## zincblende gallium arsenide, Mg_Ga defect, in the q = -1 charge state
r²SCAN results
avg. Bader charge (4 As sites, 2.5 Å from defect center): -0.93 e
avg. Bader charge (12 Ga sites, 4.0 Å from defect center): 0.67 e

## alpha-quartz SiO2 [P3221], As on Si's site next to S on O's site, charge +1, atom: As with 3 O at 1.69 to 1.70 Å and 1 S at 2.10 Å, part of the defect
r²SCAN results
QTAIM atomic charge of As in the ground state: 2.37 e